compound & case & functional & remark & resistance–area product (RA) [fΩ m²] & ⟨R⟩ for electrons incident from the bottom TaN [%] & average reflection probability R for electrons incident from the upper Ru side [%] & ballistic Landauer conductance per unit area [×10¹⁵ S/m²] \\
\hline
Ta-terminated rock-salt TaN(111) / hcp Ru(0001) junction & listed bottom to top, common cell with 3:4 surface unit cells, peak strain 0.2%, successive crystals' close-packed directions rotated 30° & PBEsol + spin-orbit coupling + Landauer transport & the same calculation in r2SCAN missed its lab check on sharp joins of pure metals; an idealized interface & 0.914 & 58.7 & 60.3 & 0.6513 \\